Simulation summary

SnCu$_{2}$Sr (P6$_{3}$/mmc, hexagonal) / PBEsol / D(E) averaged from about 0.2 eV below to about 0.2 eV above E$_{F}$: 0.371 states/eV per atom / Hill-averaged shear modulus G$_{H}$: 27.98 GPa / polycrystalline Young's modulus (Hill): 71.81 GPa / C$_{11}$: 139.5 GPa / C$_{12}$: 62.18 GPa / C$_{13}$: 14.90 GPa
MnS$_{2}$O$_{6}$F$_{2}$ (P$\bar{3}$, trigonal) / r²SCAN+rVV10 / largest local magnetic moment (spin contribution): 4.437 μ_B